Simulation summary

With PBE+D3(BJ), we obtain for a free-standing 2D crystal of Ge₂CO₂ in I-4m2 (2-layer slab) an electron affinity of 5.90 eV.

With SCAN, we obtain for the (10-10) face of wurtzite gallium(III) phosphide (13.4 Å thick film) an electron affinity of 3.88 eV. Experimentally, GaP (zincblende, F-43m) has an electron affinity of 3.8 eV (298 K).

With DFT-PBEsol, we obtain for a neutral missing selenium atom (next to 2 Bi and 4 Sb) in a sheet of BiSb₃Se₂Te₄ (20 atoms per supercell) an electron affinity of 4.14 eV.

With HSE06@PBE, we obtain for the (100) face of zirconium oxide (ZrO₂) in P4₂/nmc (10.8 Å thick film) an electron affinity of 1.53 eV. In the lab, ZrO2 (phase not stated) shows an electron affinity of 2.07 eV.

With PBE+D3(BJ), we obtain for a (10-11) film of CaZn2Sb2 (about 14 Å thick, with Sn for the outermost Zn) an electron affinity of 3.32 eV.

With DFT-PBE, we obtain for the (10-10) face of PbCdSSe in P6₃mc (7.1 Å thick film) an electron affinity of 3.75 eV.

With PBE+D3(BJ), we obtain for a sheet of BiSbTe3 in C2/m (2 layers) an electron affinity of 4.36 eV.

With DFT-PBEsol, we obtain for the (11-20) face of aluminum monoxycarbide (Al₂CO) in P-6m2 (8.6 Å thick film) an electron affinity of 2.92 eV.

Calculations on a free-standing 2D crystal of ordered WS₁.₅Se₀.₅ in Pm (number of layers: 1) with HSE06@PBE (remark: doubtful) yield an electron affinity of 3.58 eV.

With PBE+D3(BJ), we obtain for a free-standing 2D crystal of Ga₆Te₅Se (remark: doubtful) an electron affinity of 3.80 eV.

Calculations on the (110) face of c-boron arsenide (8.5 Å thick film) with DFT (LDA) yield an electron affinity of 4.90 eV.

With PBEsol+D3(BJ), we obtain for a free-standing 2D crystal of gold monobromide (AuBr) an electron affinity of 3.24 eV.

With PBE+D3(BJ), we obtain for a free-standing 2D crystal of ordered InSe₀.₅S₀.₅ in Cm (3-layer slab) an electron affinity of 3.99 eV.

Calculations on a neutral thallium-on-gallium antisite defect in a sheet of TlGaSSe (36 atoms per supercell) with SCAN (remark: doubtful) yield an electron affinity of 4.94 eV.

With PBE0+D3(BJ), we obtain for the (11-20) face of ordered Hg₀.₅Zn₀.₅O in P3m1 (6.8 Å thick film) an electron affinity of 4.36 eV.

Calculations on a sheet of SnPtS2Se2 in Pm (2 layers) with HSE06@PBE (remark: doubtful) yield an electron affinity of 4.96 eV.

Calculations on the (110) surface of HfSiO4 in I41/amd (4.7 Å film) with DFT-PBE yield an electron affinity of 3.92 eV.

Calculations on a free-standing 2D crystal of Janus SnSSe (2-layer slab) with HSE06@PBE (remark: doubtful) yield an electron affinity of 5.38 eV.

With DFT (r2SCAN), we obtain for the (010) surface of NiAsP in Pca21 (5.6 Å film) an electron affinity of 4.67 eV.

Calculations on the (100) face of lanthanum lutetium oxide (LaLuO₃) in P2₁/m (11.9 Å thick film) with TPSS yield an electron affinity of 1.73 eV.

With DFT-PBE, we obtain for the (100) face of ordered Sn₀.₅Si₀.₅O₂ in P-42₁m (4.5 Å thick film) an electron affinity of 5.40 eV.

Calculations on the (11-20) face of GaAl₂As₃ in P3m1 (4.0 Å thick film) with DFT (LDA) yield an electron affinity of 3.93 eV.

Calculations on a sheet of WS3 in P4/ncc (2 layers) with DFT (LDA) yield an electron affinity of 4.88 eV.

With r²SCAN+rVV10, we obtain for a sheet of r-BN in R3m (2 layers) (remark: doubtful) an electron affinity of 0.90 eV. Experiment gives BN (cubic, F-43m) an electron affinity of -0.3 eV.